Simulation summary

According to DFT (r2SCAN), O_i^0 in monoclinic AlMo6Ti (space group C2/m, no. 12) (24-atom supercell, referenced to the pure elements) has a defect formation enthalpy ΔHf of -1.82 eV.